Simulation summary

[rev-vdW-DF2] CrAlO2Cl2 (space group Pmm2, orthorhombic), cobalt substituting for chromium (Co_{Cr}), 1-in-4 replacement: total spin moment ms of the cell = 11 μB, maximum local spin moment = 2.657 μB